According to r²SCAN, Ru7Ta (P-6m2) has an average Bader volume of Ta of 12.1 Å³ and an average Bader volume of Ru of 14.3 Å³.
According to r²SCAN, Ti4CN (P2_1/c) has an average Bader volume of Ti of 12.3 Å³, an average Bader volume of C of 14.9 Å³ and an average Bader volume of N of 12.1 Å³.
According to r²SCAN, Pd2PtAg (Cmmm) has an average Bader volume of Pd of 15.0 Å³, an average Bader volume of Pt of 17.2 Å³ and an average Bader volume of Ag of 14.5 Å³.
According to r²SCAN, Ti10FeAs5 (I422) has an average Bader volume of Ti of 11.6 Å³, an average Bader volume of Fe of 17.6 Å³ and an average Bader volume of As of 22.6 Å³.
At the r²SCAN level, Au2RhLa5 (Pbam) shows an average Bader volume of La of 26.8 Å³, an average Bader volume of Rh of 30.8 Å³ and an average Bader volume of Au of 37.1 Å³.
According to r²SCAN, Pt3Co7 (C2/m) has an average Bader volume of Co of 10.4 Å³ and an average Bader volume of Pt of 17.2 Å³.
At the r²SCAN level, InCo4As3 (Imm2) shows an average Bader volume of Co of 11.4 Å³, an average Bader volume of In of 17.2 Å³ and an average Bader volume of As of 16.5 Å³.
According to r²SCAN, SnLaF7 (P2_1) has an average Bader volume of La of 17.9 Å³, an average Bader volume of Sn of 9.2 Å³ and an average Bader volume of F of 16.2 Å³.
At the r²SCAN level, alpha-MoB shows an average Bader volume of Mo of 12.5 Å³ and an average Bader volume of B of 8.1 Å³.
At the r²SCAN level, Zn2Ag2MgSr (P-3m1) shows an average Bader volume of Sr of 21.2 Å³, an average Bader volume of Mg of 6.7 Å³, an average Bader volume of Ag of 28.7 Å³ and an average Bader volume of Zn of 22.4 Å³.
At the r²SCAN level, GaZnCu2S4 (I-42m) shows an average Bader volume of Cu of 13.3 Å³, an average Bader volume of Zn of 12.9 Å³, an average Bader volume of Ga of 12.5 Å³ and an average Bader volume of S of 24.0 Å³.
At the r²SCAN level, Sr3Pd2Au2Si4 (Immm) shows an average Bader volume of Sr of 18.3 Å³, an average Bader volume of Pd of 21.1 Å³, an average Bader volume of Au of 30.0 Å³ and an average Bader volume of Si of 19.9 Å³.
At the r2SCAN+rVV10 level, C12H18O2S (C2) shows an average Bader volume of C of 9.8 Å³, an average Bader volume of H of 6.5 Å³, an average Bader volume of O of 17.1 Å³ and an average Bader volume of S of 17.4 Å³.
According to r2SCAN+rVV10, IrPd2Se6 (C2/m) has an average Bader volume of Pd of 15.7 Å³, an average Bader volume of Ir of 17.3 Å³ and an average Bader volume of Se of 21.8 Å³.
According to r²SCAN, AgP2 (P2_1/c) has an average Bader volume of Ag of 20.1 Å³ and an average Bader volume of P of 18.4 Å³.
At the r²SCAN level, Pa4H15 (I-43d) shows an average Bader volume of Pa of 18.5 Å³ and an average Bader volume of H of 6.5 Å³.
At the r²SCAN level, AgLi4Ge (Cmcm) shows an average Bader volume of Li of 3.8 Å³, an average Bader volume of Ag of 35.5 Å³ and an average Bader volume of Ge of 39.1 Å³.
At the r²SCAN level, Ga2CuSc2 (C2/m) shows an average Bader volume of Sc of 12.2 Å³, an average Bader volume of Cu of 18.2 Å³ and an average Bader volume of Ga of 23.3 Å³.
According to r2SCAN+rVV10, Ba12Rh5Ag (C2/m) has an average Bader volume of Ba of 43.0 Å³, an average Bader volume of Rh of 40.7 Å³ and an average Bader volume of Ag of 47.3 Å³.
According to r²SCAN, Pd8Al2Sb (Imm2) has an average Bader volume of Pd of 17.7 Å³, an average Bader volume of Al of 6.6 Å³ and an average Bader volume of Sb of 16.5 Å³.
According to r²SCAN, Fe2Cr3V4 (P-3m1) has an average Bader volume of V of 11.2 Å³, an average Bader volume of Cr of 13.4 Å³ and an average Bader volume of Fe of 15.0 Å³.
At the r²SCAN level, Hf3SiN (Cmcm) shows an average Bader volume of Hf of 14.8 Å³, an average Bader volume of Si of 22.7 Å³ and an average Bader volume of N of 11.9 Å³.
At the r²SCAN level, MnYSi2 (Pnma) shows an average Bader volume of Y of 15.2 Å³, an average Bader volume of Mn of 13.7 Å³ and an average Bader volume of Si of 20.3 Å³.
According to r2SCAN+rVV10, In2CaCs3Br9 (P-3m1) has an average Bader volume of Cs of 41.6 Å³, an average Bader volume of Ca of 13.3 Å³, an average Bader volume of In of 19.2 Å³ and an average Bader volume of Br of 40.4 Å³.
According to r²SCAN, CdLaK2F8 (Pmmm) has an average Bader volume of K of 18.6 Å³, an average Bader volume of La of 18.5 Å³, an average Bader volume of Cd of 13.6 Å³ and an average Bader volume of F of 15.2 Å³.
At the r²SCAN level, LiCeCuS3 (P21/m) shows an average Bader volume of Li of 3.7 Å³, an average Bader volume of Ce of 18.5 Å³, an average Bader volume of Cu of 12.1 Å³ and an average Bader volume of S of 26.8 Å³.
At the r²SCAN level, Ni3LaP2 (C2/m) shows an average Bader volume of La of 20.5 Å³, an average Bader volume of Ni of 11.5 Å³ and an average Bader volume of P of 16.9 Å³.
At the r²SCAN level, Ti2Pt2In (P4/mbm) shows an average Bader volume of Ti of 9.9 Å³, an average Bader volume of Pt of 22.8 Å³ and an average Bader volume of In of 20.1 Å³.
According to r²SCAN, Pd2HgKF8 (P-1) has an average Bader volume of K of 18.3 Å³, an average Bader volume of Hg of 17.9 Å³, an average Bader volume of Pd of 16.0 Å³ and an average Bader volume of F of 14.0 Å³.
According to r²SCAN, CdBeZr (Cmcm) has an average Bader volume of Zr of 16.5 Å³, an average Bader volume of Be of 8.8 Å³ and an average Bader volume of Cd of 24.1 Å³.
According to r²SCAN, BaSrNi4Sn2 (P-6m2) has an average Bader volume of Ba of 29.5 Å³, an average Bader volume of Sr of 21.0 Å³, an average Bader volume of Ni of 18.5 Å³ and an average Bader volume of Sn of 27.3 Å³.
At the r²SCAN level, Zn3Rh4Ta2 (C2/m) shows an average Bader volume of Ta of 13.1 Å³, an average Bader volume of Rh of 17.1 Å³ and an average Bader volume of Zn of 11.9 Å³.